With DFT (PBEsol), we obtain for Sc$_3$AlTe$_6$ (No. 148) a polycrystalline shear modulus in the Voigt-Reuss-Hill approximation of 27.02 GPa, a Hill Young's modulus E$_H$ of 65.82 GPa, a stiffness matrix element C11 of 69.84 GPa, a stiffness matrix element C12 of 19.63 GPa, a stiffness matrix element C13 of 23.84 GPa and a stiffness matrix element C33 of 76.76 GPa.

Calculations on a neutral O vacancy in RbVOBr4 (C2) (28-atom cell, from the pure elements) with r2SCAN+D3(BJ)-ATM yield an E$_{form}$ of 2.14 eV.

With HSE06+D3, we obtain for a nanosheet of Mg$_2$Al$_2$S$_3$Te$_2$ (No. 164) (thickness of 2 layers) a cleavage energy E$_{cl}$ of 0.20 J m-2.

With DFT (r2SCAN), we obtain for substitutional Sc on the Nb site (Sc_Nb) in NbVGe2Sb2 (P4mm, tetragonal) (1/4 substitution) a density of states within about 0.4 eV of the Fermi energy of 0.341 states/eV per atom.